{"formula": "Ca3Mg3Zn2", "sg": "#189", "xc": "N12-SX", "calculated band-gap energy [eV]": 0.0}